Within HSEsol+SOC, W5Mo (P-3m1, No. 164) (on the lattice of Ta5Mo) is found to have a calculated energy gap of 0.00 eV.
ZrPd2Au (I4/mmm, No. 139) (at 5 GPa) was studied in HISS+SOC, where its V/N equals 16.1 A^3/atom.
OsBiSb (Pmn21, No. 31) was studied in PBEsol, where its lowest optical phonon frequency at Γ (imaginary shown as negative) equals 67.08 cm^-1, its κl,avg (300 K) equals 14.68 W/(m K) and its average lattice thermal conductivity of the isotopically pure crystal at room temperature equals 14.81 W/(m K).
Within PET-MAD-S 1.6 (machine-learned potential), NaBrF2 (P63/mmc, No. 194) is found to have a V/N of 18.1 A^3/atom.
Within HSE06+D3(BJ), Bi4Te3S3 (Pmn21, No. 31) is found to have an enthalpy of mixing ΔH_mix from the Pnma end members Bi2S3 and Bi2Te3 of 65.14 meV per atom.
Cu3Ir4Sn2 (P-3m1) was studied in HISS, where its calculated energy gap equals 0.00 eV.
Within HSE06, Cu2AlBSe4 (I-4, No. 82) is found to have a formation energy of -0.51 eV/atom.
Zr3Mg (Pmmm, No. 47) was studied in HSE06 (remark: doubtful), where its ⟨vF⟩ equals 2.405 10⁵ m/s.